Calculated properties

Calculations on the reaction [C2H3O2]* + HfI4 → I* + [C2H3O2]HfI3 at a full inhibitor layer of acetic acid (bound by AcOH + OH* → C2H3O2* + H2O; 3.4 per nm²), less one molecule per cell, on non-crystalline SiO2 with 4.1 surface OH groups per square nanometer (1.45 nm² supercell, gas pressure 10 Pa) with transition-state theory on rev-vdW-DF2//r2SCAN+rVV10 (remark: not checked against measurements; one patch of a glass that a learned potential made; the slab has a lower form; with estimated vibrations) yield a log10 of the rate constant of the reaction from the adsorbed state in s⁻¹ (250 °C) of -2.8.